(101)-oriented alpha-cristobalite SiO$_{2}$ with 4.9 Q3 Si-OH surface sites per nm², band of the O-H stretch of weakly hydrogen-bonded OH bonded to Si (the lower in wavenumber of 2 such; one mode per cell) at the reacting site before the step Hf-O-H* + HfCl4 → Hf-O-HfCl3* + HCl (earlier: HfCl4 binds at O-H and loses Cl as HCl, then H2O replaces the grafted group's Cl with OH, releasing HCl (three times)), 1.6 nm² surface cell | GGA-PBEsol (remark: not checked against measurements; rough, from few k-points) | infrared band strength per cell, summed over the two in-plane axes: 530 km/mol
clean Si(001)-(2×1) surface, band of the bend of SiH bonded to three Si (2 modes per cell) at the reacting site after the step GeH4(g) → GeH3* + H* (at the two atoms of one dimer (bare Si and bare Si)), 2.4 nm² surface cell | r²SCAN+rVV10 (remark: not checked against measurements; this method's intensities are noisy on Si and Ge, and weak ones by twofold or more; the product may have lower forms) | I$_{IR}$ per cell (E ⊥ surface): 0.2 km/mol